DFT results

Crystal & Symmetry & Case & Theory & Remark & Result \\
\hline
ScZn$_3$GaO$_6$ & R3m, No. 160 & neutral Ga on the Zn site (Ga$_\text{Zn}$) (site 3 of 3), 33-atom simulation cell & DFT (r2SCAN) & - & mean radial displacement of the defect's first coordination shell (positive outward) -0.096 Å; maximum host-atom displacement 0.109 Å \\
TaMnRuGa & F$\bar{4}$3m, No. 216 & neutral vacant Ta site (Va$_\text{Ta}$), 32-atom simulation cell, with respect to the elemental phases & SevenNet-0 (machine-learned potential) & - & formation energy 2.22 eV \\
RuNiCuAl$_2$ & I4mm, No. 107 & - & DFT-PBEsol & - & DOS within ~0.2 eV of E$_F$ 0.443 states/eV per atom \\
MoMn$_2$Al(1 1 0) surface & Fm$\bar{3}$m, No. 225 & 8.2-Å-thick slab & DFT (r2SCAN) & doubtful & mean NN distance 2.604 Å; film thickness (nucleus to nucleus) 6.603 Å; shortest nearest-neighbor distance 2.541 Å \\
Ga$_2$Te$_5$ & I4/m, No. 87 & Ti on the Te site (Ti$_\text{Te}$) (4-fold site), substitution level 1/40 & hybrid DFT (HSE06) & - & unit-cell parameter a 8.123 Å; unit cell dimension c 6.919 Å; mean dopant–neighbour distance over the 4 closest atoms 2.910 Å; ΔV/V (per-atom volumes) 0.099 % \\
CaZnPH & P63mc & (11-20) surface, 6.0 Å film & hybrid DFT (HSE06) & - & electron affinity 2.83 eV \\
rock-salt InAs & - & Co on the In site (Co$_\text{In}$), substitution level 1/27 & hybrid DFT (HSE06) & doubtful: it includes the strain energy of another functional's geometry & substitution energy 0.99 eV \\
MgRu$_2$Sn$_2$(1 0 0) surface & P4/mbm, No. 127 & 3.7-Å-thick slab & MACE-MPA-0 (machine-learned potential) & - & γ$_{surf}$ 1.34 J/m² \\
La$_2$Ni$_4$P$_3$ & I$\bar{4}$m2, No. 119 & neutral vacant La site (Va$_\text{La}$), 36-atom simulation cell, with respect to the elemental phases & r2SCAN+SOC & doubtful: it includes the strain energy of another functional's geometry & formation energy 4.66 eV \\
Pb$_4$S$_3$Se(0 1 0) surface & P2$_1$/m, No. 11 & 6.3-Å-thick slab & HISS+SOC & - & computed direct band gap 1.521 eV \\
Sr$_2$Ta$_2$O$_7$ & Cmcm, No. 63 & - & SevenNet-l3i5 (machine-learned potential) & - & formation energy -3.06 eV atom⁻¹ \\
CoCrAs$_2$(0 1 0) surface & Pmn2$_1$, No. 31 & 10.7-Å-thick slab & HISS & doubtful: it includes the strain energy of another functional's geometry & γ$_{surf}$ 1.28 J/m² \\
W3GeSi5 & - & (110) film, about 9 Å thick & DFT-PBEsol & - & workfunction 4.45 eV \\
Zr$_2$Ta$_3$Si$_4$(0 1 0) surface & P2$_1$/c, No. 14 & 10.2-Å-thick slab & DFT-PBEsol & - & workfunction 3.70 eV \\
Nb$_3$AsS$_6$ & P2$_1$/m, No. 11 & - & DFT (r2SCAN) & - & average volume per atom 18.6 Å^3/atom \\
Mg$_3$Hg$_2$ZnTe$_6$ & P3m1, No. 156 & neutral vacant Mg site (Va$_\text{Mg}$) (site 3 of 3), 36-atom simulation cell & DFT-PBEsol & doubtful & net spin magnetisation per cell 0.378 μ_B; maximum local spin moment 0.067 μ_B \\